Simulation summary

Formula  Space group  System  Method  Remark  Result  experiment
orthorhombic ZnSnAsSb  #24  Al-for-Sn substitution, 1/8 substitution  r2SCAN  -  lattice constant a 6.045 Å; lattice constant b 6.042 Å; lattice constant c 12.23 Å; mean distance from the doped site to its 4 nearest neighbours 2.582 Å; change in volume per atom -1.657 %  -
chalcopyrite ZnSiN2  -  Cu-for-Zn substitution, 1/10 substitution  r2SCAN  -  lattice constant a 4.449 Å; lattice constant c 8.254 Å; mean distance from the doped site to its 4 nearest neighbours 2.032 Å; change in volume per atom -0.161 %  -
tetragonal Hf2Ge  #140  Al-for-Ge substitution, 1/8 substitution  r2SCAN  -  lattice constant a 6.629 Å; lattice constant c 5.273 Å; mean distance from the doped site to its 10 nearest neighbours 2.795 Å; change in volume per atom 0.605 %  -
orthorhombic La4Ni3O8  #69  Al-for-Ni substitution (site 1 of 2), 1/6 substitution  r2SCAN  -  lattice constant a 5.614 Å; lattice constant b 5.615 Å; lattice constant c 26.19 Å; mean distance from the doped site to its 4 nearest neighbours 1.871 Å  -
hexagonal FeAl6Si2  #189  Ge-for-Si substitution, 1/6 substitution  r2SCAN  -  lattice constant a 6.655 Å; lattice constant c 3.578 Å; mean distance from the doped site to its 9 nearest neighbours 2.729 Å; change in volume per atom 0.731 %  -
trigonal ScNi2P2  #164  -  r2SCAN  -  lattice constant a 3.705 Å; lattice constant c 6.026 Å  -
tetradymite-type Sb2SeTe2  -  Si-for-Te substitution, 1/14 substitution  r2SCAN+D3(BJ)  -  lattice constant a 4.170 Å; lattice constant c 30.25 Å; mean distance from the doped site to its 3 nearest neighbours 2.672 Å; change in volume per atom -2.330 %  -
monoclinic AgSbTe2  #12  -  r2SCAN  -  lattice constant a 7.522 Å; lattice constant b 4.327 Å; lattice constant c 7.402 Å; density 7.116 g/cm³; mean distance to the nearest neighbour 3.018 Å; β of the conventional cell 110.1 °  AgSbTe2 (Fm-3m): density = 7.12 g/cm³ (X-ray density)
YSc4Ir5  P4/mmm  Mg substituting for Sc (8-fold site), 1 in 16  r2SCAN  -  lattice constant a 3.179 Å; lattice constant c 16.92 Å; mean distance from the doped site to its 8 nearest neighbours 2.778 Å; change in volume per atom -0.548 %  -
monoclinic ordered As2S1.5Te1.5  #8  -  rev-vdW-DF2  -  lattice constant a 18.87 Å; lattice constant b 3.862 Å; lattice constant c 6.818 Å; density 5.256 g/cm³; mean distance to the nearest neighbour 2.578 Å; β of the conventional cell 97.93 °  -
CaLaAuZn  F-43m  -  r2SCAN  -  lattice constant a 7.393 Å  -
tetragonal Sc2InAlC  #123  Sn-for-In substitution, 1/6 substitution  r2SCAN  -  lattice constant a 4.605 Å; lattice constant c 4.010 Å; mean distance from the doped site to its 12 nearest neighbours 3.122 Å; change in volume per atom 0.018 %  -
monoclinic Mg3Cd2Zn2O7  #8  -  r2SCAN  -  lattice constant a 10.98 Å; lattice constant b 3.306 Å; lattice constant c 10.04 Å  -
rhombohedral Y8As3Te4S  #166  Cl-for-Te substitution (site 2 of 2), Cl doping level: 12.5%  r2SCAN  -  lattice constant a 8.300 Å; lattice constant c 21.11 Å; mean distance from the doped site to its 6 nearest neighbours 3.131 Å; change in volume per atom -1.032 %  -
orthorhombic ordered Mg0.25Zn0.75O  #65  Cd-for-Zn substitution (site 2 of 2), 1/12 substitution  r2SCAN  -  lattice constant a 6.068 Å; lattice constant b 8.579 Å; lattice constant c 3.041 Å; mean distance from the doped site to its 6 nearest neighbours 2.251 Å; change in volume per atom 2.489 %  -
γ′-TiCo3  -  Li-for-Ti substitution, 1/8 substitution  r2SCAN  doubtful  lattice constant a 3.585 Å; mean distance from the doped site to its 12 nearest neighbours 2.505 Å; change in volume per atom -0.136 %  -